Simulation summary

At the HISS level, Si on Hf's site near the interface of monoclinic HfO2(001) on amorphous SiO2 (3.9 Å into the monoclinic HfO2 from interface 1, at a site bonded to 7 O) (remark: one site in one model; includes a wider rearrangement of the stack; involves a charge at which the stack's own anions bond to each other; the same calculation in HSE06 missed its lab check) shows an E(+2/0) − Ev, m-HfO₂ of 2.08 eV.